| Compound | Case | Theory | Remark | Harmonic frequency ω [cm-1] |
|---|---|---|---|---|
| clean Si(001)-2×1 | band of the Si-H stretch of SiH bonded to three Si (one mode per cell) at the reacting site after the step PH3(g) → PH2* + H* (at the two atoms of one dimer (bare Si and bare Si)), 2.4 nm² cell | rev-vdW-DF2 | the product may have lower forms | 2086 |